First-principles data

V_O + 2 N (replacing 2 O beside the vacancy) near the a-InGaZnO4/a-SiO2 interface (model no. 2), 2.3 Å into the a-InGaZnO4 from interface 1; TASK (remark: one site in one model; one charge is only metastable; the glass itself may hold the carrier; involves a charge at which two N have bonded as N2 or its anion; the defect moves or rebonds away from this site; a nearby site is lower; a lower state of another sort isn't counted; includes a wider rearrangement of the stack; an unsure charge correction; its depth differs with its charge; the same calculation in HSE06 missed its lab check); (+5/+4) charge transition level above the VBM of amorphous InGaZnO4 2.56 eV